Simulation summary

Within PBEsol on r2SCAN+rVV10 geometries, a freestanding (101)-oriented tetragonal Hf0.5Zr0.5O2 (P42/nmc) thin film with a thickness of 6 cation layers (indexed on a 3.6 × 3.6 × 5.2 Å cell, Hf and Zr in alternate planes, with 2 H2O taken up on each face, doped with 1 La for Hf and 1 interstitial H per 45 Å² cell, dopants in the middle layers) (remark: not checked against measurements; sensitive to the arrangement of H; its sign can depend on which middle layer the dopants took) is found to have a doping-induced change in the work function difference between faces (initially higher vacuum-level face minus initially lower) of 0.65 eV. Within HISS, a near-interface Ge dangling bond with three Ge back-bonds at GeO2/Ge(001) (0.9 Å into the Ge from interface 1, total charge 0, reaction: Ge-H + HCl → Ge-Cl + H2) (remark: one path at one site in one model; not checked against measurements) is found to have a forward reaction barrier of 1.89 eV, an activation energy of the reverse reaction of 1.28 eV and a reaction energy of 0.61 eV. A free-standing [110] nanowire (d = 0.56 nm) of HfAl3 (No. 139) (D0₂₂ structure, 8 atoms per repeat, Al6Hf2, 300 K, current along the wire axis) was studied in r²SCAN (remark: not checked against measurements; partly reconstructed from the ideal cut; magnetic here, unlike the bulk, perhaps spuriously; functionals differ widely on its moments), where its conductance in the ballistic limit equals 2.31 G₀, its specific ballistic conductance G_b/A equals 0.729 ×10¹⁵ S/m², its ballistic conductance per unit area normalised by its bulk value equals 1.57, its (σ/τ)/(σ/τ)_bulk at equal constant τ equals 1.76 and its majority-spin fraction of the ballistic conductance equals 78 %. the gas-phase dissociative ionization e⁻ + P(iPr)3 → P(iPr)2 + iPr⁺ + 2 e⁻ was studied in B2GP-PLYP-D3(BJ)//ωB97X-D3(BJ) (remark: not checked against measurements), where its thermochemical threshold at 0 K equals 10.03 eV. Ru_{Al} in wurtzite AlN (No. 186) (charge +2, spin 1/2, about Cs symmetry, nucleus: Al with 4 N at 1.85 to 2.01 Å, 3.03 Å from the atom with the most spin) was studied in HSE (remark: the isotropic part lacks core polarization), where its ²⁷Al isotropic hyperfine coupling constant equals 18.0 MHz and its ²⁷Al dipolar hyperfine coupling b (A_∥ = a_iso + 2b) equals 3.19 MHz. the aqueous conversion of [La(C2H5O7P2)(H2O)5] (distorted dodecahedral, singlet, ligand bound by 3 phosphoryl O, protonated at alcohol O and phosphoryl O) to [La(C2H5O7P2)(H2O)7] (tricapped trigonal prismatic, singlet, ligand bound by 2 phosphoryl O, protonated at alcohol O and phosphoryl O) (balanced by liquid water; ligand, in any protonation state: 1-hydroxyethane-1,1-diphosphonate) was studied in PBE0-D3(BJ)/SMD//B3LYP-D4 with no outer waters (remark: not checked against measurements), where its standard Gibbs energy change (ΔG°, 25 °C) equals 14.8 kJ/mol. The band of the bend of OH bonded to two Hf (the highest in wavenumber of 5 such; one mode per cell) at the reacting site after the step O-H* + TiCl4 → O-TiCl3* + HCl on hydroxylated monoclinic HfO2(-111), with 2.3 terminal OH and 2.3 bridging OH per nm² (1.3 nm² cell) was studied in r2SCAN+rVV10 (remark: such values missed their lab check in r2SCAN+rVV10; the product may have lower forms), where its harmonic vibrational frequency equals 1084 cm⁻¹ and its harmonic frequency ω of the deuterated analog (D for H) equals 786 cm⁻¹. Within HSE, S-decorated O vacancy near the interface of amorphous SiO2 on amorphous InGaZnO4 (0.3 Å into the a-SiO2 from interface 1) (remark: one site in one model; a metastable level; includes a wider rearrangement of the stack; its depth differs with its charge; this method missed its lab check) is found to have a (+3/+2) charge transition level above the a-InGaZnO4 VBM of 0.03 eV and a (+2/+1) charge transition level above the a-InGaZnO4 VBM of 2.32 eV. Within TASK on r2SCAN geometries, Sc-doped GaN (P63mc, 2.78% of Ga sites substituted, 1.2×10²¹ cm⁻³) (periodically repeated neutral dopants, lattice constants fixed at the undoped r2SCAN values, no SOC) (remark: not checked against measurements) is found to have a number of mobile carriers per dopant in the bands of the host of 0.00. Re_{Ga} in α-GaN (charge +1, spin 1/2, about Cs symmetry, nucleus: N with 1 Re at 1.93 Å and 3 Ga at 1.98 to 2.00 Å, 1.93 Å from the atom with the most spin, mean of 2 alike) was studied in r2SCAN on HSE06 geometries, where its net spin within the atom's Voronoi cell equals 0.054 electrons. Within DD-PBE0 on HSE06 geometries, the C_{O}–Mg_{Zr} complex in monoclinic ZrO2 (No. 14) (charge -1, spin 1/2, on the O site with 3 Zr at a mean 2.09 Å, about C1 symmetry, nucleus: C with 1 O at 1.40 Å, 3 Zr at 2.27 to 2.61 Å and 1 Mg at 2.50 Å, part of the defect and with the most spin) (remark: this charge is never the stable one) is found to have an isotropic HFCC for ¹³C of 36.9 MHz, a ¹³C anisotropic hyperfine parameter b (A∥ = a + 2b) of 53.5 MHz and a net spin within the atom's Voronoi cell of 0.592 electrons. the reaction SiHCl3* → SiCl3* + H* on Si-terminated Mo3Si(110) precovered with 3.7 PF3 per nm² (cell cross-section 1.35 nm^2) was studied in harmonic transition-state theory on optB88-vdW//rev-vdW-DF2 (remark: the same calculation in rev-vdW-DF2 missed its lab check on clean surfaces' barriers; any barrier to entering the layer is left out; may be too fast, as any rise to the separated fragments isn't counted), where its log10 of the reactive uptake coefficient at 300 °C, excluding site blocking by the layer equals -2.4. Within DD-PBE0 on HSE06 geometries, Ni_{Si} in zinc-blende SiGe (an ordered alloy, charge -1, spin 1/2, about Cs symmetry, nucleus: Si with 4 Ge at 2.40 to 2.43 Å, 3.96 Å from the atom with the most spin, mean of 2 alike) (remark: not the lowest state that a search found; not HSE06's ground state; the isotropic part lacks core polarization) is found to have an A_iso(²⁹Si) of 3.89 MHz and an axial component b of the ²⁹Si hyperfine tensor (A∥ = a + 2b) of 0.53 MHz. A Ga atom (bonded to 4 O; 3.25 Å from the defect) at interstitial H (charge -1; as H on metal; nearest metals Ga at 1.5 Å, Ga at 3.0 Å, Ga at 3.0 Å, Ga at 3.2 Å and Ga at 3.3 Å) in amorphous In-Ga mixed oxide with a molar In-to-Ga ratio of 1:5 was studied in LAK on r2SCAN geometries (remark: such values missed their lab check; a learned potential made the glass; usually not the lowest form at this charge), where its C_Q (e²qQ/h) of ⁷¹Ga equals 13.0 MHz. Within rev-vdW-DF2//r2SCAN+rVV10, the reaction O-H* + TiBr4 → O-TiBr3* + HBr (first ligand exchange) on hydroxylated α-Al2O3(0001), with 15.3 bridging OH per nm² (slab area 1.37 nm² per cell) (remark: r2SCAN+rVV10 missed its lab check on barriers) is found to have an E_a (from the adsorbed state) of 0.94 eV, an E(TS) − E(separated reactants) of -0.21 eV, a reverse barrier (from the adsorbed state) of 1.18 eV and an overall activation energy (maximum energy increase from any state to any later state, including desorption) of 0.94 eV. gaseous ZnEt2(NMe3) (name: diethyl(trimethylamine)zinc) was studied in binary-encounter-Bethe (BEB) theory on G0W0 levels//ωB97X-D3(BJ) (remark: not checked against measurements), where its total electron-impact ionization cross section at 70 eV equals 27.2 Å², its total electron-impact ionization cross section at 100 eV equals 26.7 Å², its total electron-impact ionization cross section at 200 eV equals 21.7 Å², its total electron-impact ionization cross section at 500 eV equals 13.2 Å² and its total electron-impact ionization cross section at 1000 eV equals 8.13 Å². A Ga atom (bonded to 3 N at 1.93 to 1.94 Å; 1.9 Å from the defect's centre; 3.4 Å into the GaN from the interface at the Ga face (0001) of GaN) at an N vacancy (charge +1; 3.9 Å into the GaN from the interface at the Ga face (0001) of GaN) in a stack of SiO2/GaN (polar faces) was studied in r2SCAN ΔSCF on HSE06 geometries (remark: atoms' shifts narrowly missed their lab check; one small model of the interface), where its Ga 2p XPS chemical shift relative to the average binding energy inside defect-free GaN equals 0.42 eV. Within ωB97M-V/SMD//B3LYP-D4, the wet-etch step in which HF in water breaks the Y-O bond of the Y2O3 cluster model Y(OH)2(H2O)-OY(OH)2(H2O) (3 additional explicit water molecules, 1 M etchant, pathway in which the metal first binds the incoming group) (remark: this method missed its lab check; the metal has fewer neighbors than in many solids, so may react far more easily than its film; the metal may hold too few waters; ωB97M-V's barriers on metals are below measured ones; forms with a further bridge, which can be much lower, were left out) is found to have a gas-phase electronic term ΔE‡_gas of the Gibbs energy of activation at 25 °C of 36.3 kJ/mol, an implicit solvation term in ΔG‡ (25 °C) of -4.0 kJ/mol, a zero-point energy contribution to the Gibbs free energy of activation at 25 °C of 2.6 kJ/mol, a thermal correction to ΔH‡ at 25 °C (ZPE not included) of -6.5 kJ/mol and a −TΔS‡ at 25 °C of 15.5 kJ/mol. Within LDA, polar orthorhombic (Pca21) HfO2 with Al on 6.25% of the cation sites and Mo on 3.12% of the cation sites (stress-free, one quasi-random Hf29Al2MoO64 cell) (remark: not checked against measurements) is found to have a one third of the trace of the optical dielectric tensor of 5.25. An ordered monolayer of the amine C8H19N (R-NH2 → RNH2*, R = octyl) on pristine (111) facet of Al (coverage 4.84 molecules nm⁻², 1 per surface cell) was studied in rev-vdW-DF2 (remark: not checked against measurements; a thicker slab binds a little more weakly), where its ΔE_rxn per molecule (vs uncoated surface + gas, negative if favourable) equals -1.21 eV and its ΔE_rxn per unit area (vs uncoated surface + gas, negative if exothermic) equals -5.8 eV/nm². Within rev-vdW-DF2, the band of the antisymmetric Rh-N stretch of N bonded to two C and two Rh (mixed with the skeletal bend at N bonded to two C and two Rh; one mode per cell) at the reacting site before the step NMe2* + H* → HNMe2 (earlier: HNMe2 dissociates at a bond to H) on pristine Rh(111) slab (supercell cross-section 1.0 nm²) is found to have a mean length of the bonds involved in the stretch of 2.091 Å. Within HISS, Fe_{Si} in 4H-SiC (Si_h site, net magnetic moment 4 μB when the charge is 0 and 5 μB when it is -1) (remark: such values missed their lab check) is found to have an E_rel (q = 0, from the q = -1 geometry) of 0.31 eV, a HR factor, q = 0, starting at the q = -1 geometry of 4.1, an effective vibrational quantum ħΩ at charge 0 along the generalized coordinate Q between charge states 0 and -1 of 66 meV, an E_rel (q = -1, from the q = 0 geometry) of 0.33 eV, a HR factor, q = -1, starting at the q = 0 geometry of 4.2 and an effective vibrational quantum ħΩ at charge -1 along the generalized coordinate Q between charge states 0 and -1 of 70 meV. The band of the C-C stretch of CH bonded to two C and Hf (the lower in wavenumber of 2 such; one mode per cell) at the reacting site before the step O-Hf(C5H5)(NMe2)(OH)* + H2O → O-Hf(C5H5)(OH)2* + HNMe2 (earlier: HfCp(NMe2)3 binds at O-H and loses NMe2 as HNMe2, then H2O replaces the grafted group's NMe2 with OH, releasing HNMe2) on SiO2(101) (α-cristobalite, 4.9 single silanols/nm²) (supercell cross-section 1.6 nm²) was studied in GGA-PBEsol (remark: not checked against measurements; rough, from few k-points), where its per-cell infrared absorption intensity summed over x and y in the surface plane equals 0.2 km/mol. Within ωB97M-V/C-PCM//B3LYP-D4, Ge-Ge scission by HF2⁻(aq) (Ge model cluster: GeH2(GeH3)-GeH3) (adduct-free direct pathway, 1 M etchant, 6 added explicit waters) (remark: this method missed its lab check; rough, as its top isn't a saddle; ωB97M-V's barriers for Ge and SiGe are far above those from measured etch rates) is found to have a Gibbs energy of activation at 25 °C taken as the largest increase from the reactants or any preceding minimum of 168.2 kJ/mol and a log10 of the Eyring rate constant per bond (s⁻¹) at 25 °C and 1 M etchant of -16.7.